Calculated properties

We ran GGA-PBE on C2 K2 Pd1 (P$\bar{3}$m1) (biaxially strained by -0.75% in the (10$\bar{1}$0) plane) and found that its volume per atom is 24.6 Å^3/atom.